Computed values

Compound  Symmetry  Method  Shear elastic modulus [GPa]  Young's modulus of elasticity [GPa]  Poisson's ratio (μ)  ρ [g/cc]  B [GPa]  A^U
intermetallic KSn  No. 142  DFT (r2SCAN)  9.2  22.8  0.24  3.42  14.5  0.08
lanthanum niobium silicide La2Nb3Si4  No. 14  DFT (r2SCAN)  81.3  200  0.23  6.31  123  0.06